{"formula": "Sc3AsTe3", "sg": "P21/m", "xc": "DFT-HSE06", "atomic volume [Å^3/atom]": 27}
{"formula": "Bi3CaO7", "sg": "Pnma", "xc": "r²SCAN+rVV10", "atomic volume [Å^3/atom]": 15}
{"formula": "PbS2", "sg": "P63mc", "xc": "optB88-vdW", "atomic volume [Å^3/atom]": 24}
{"formula": "Ca2AuIn8", "sg": "P4/mmm", "xc": "DFT-r2SCAN", "atomic volume [Å^3/atom]": 25}